Mg2Ga2Se5 (P-3m1) by HSE06 + SOC → thermoelectric power of the undoped crystal at 600 K -834 uV/K
amorphous Si2N2O, Co on Si's site by HSE06 (remark: this method missed its lab check in oxides; a learned potential made the glass) → standard deviation of the vertical +1 → 0 trap level above the valence band edge, taken over sites 0.84 eV, standard deviation of the vertical 0 → -1 trap level above the valence band edge, taken over sites 1.08 eV
Ba2Si3O8 (P21/c, monoclinic), native barium interstitial, in the growth that favours it most by r²SCAN with HSE06 band edges (remark: further charges may be stable) → defect formation energy ΔHD,q (q = +2, EF = EV) -4.83 eV, defect formation energy ΔHD,q (q = +1, EF = EV) 0.21 eV
Sr2SnS3F2 (Pnma, orthorhombic), electrons in the conduction band by r²SCAN + SOC → Seebeck coefficient at 600 K and a carrier concentration of 1e+18 cm⁻³ -574 uV/K, Seebeck coefficient at 600 K and a carrier concentration of 1e+19 cm⁻³ -377 uV/K, Seebeck coefficient at 600 K and a carrier concentration of 1e+20 cm⁻³ -193 uV/K, Seebeck coefficient at 600 K and a carrier concentration of 1e+21 cm⁻³ -59 uV/K